First-principles data

| compound | symmetry | system | functional | remark | result |
|---|---|---|---|---|---|
| α-cristobalite SiO₂(101) slab with single (Q3) silanols at a coverage of 4.9 nm⁻² | - | C atom (in C6H16NSi; bonded to 3 H and Si; one of 2 alike) of the adsorbed product of the step O-H* + SiMe3(NEt2) → O-SiMe2(NEt2)* + CH4, at a coverage of 0.61/nm² | PBEsol ΔSCF on r2SCAN+rVV10 geometries | not checked against measurements; the product may have lower forms | core-level C 1s binding-energy shift (relative to C bonded to 3 H and Si in gaseous SiMe3(NEt2)) 0.39 eV |
| 4H-SiC | P6₃mc | interstitial tungsten atom (Wᵢ) | DFT (r2SCAN) | the spin is unsure; a lower state may be missing | no. of unpaired electrons for defect charge +4 0.0; no. of unpaired electrons for defect charge +3 1; no. of unpaired electrons for defect charge +2 0.0; no. of unpaired electrons for defect charge +1 1; no. of unpaired electrons for defect charge 0 0.0; m_loc(W), q = +3, PAW-sphere projection 0.47 μB |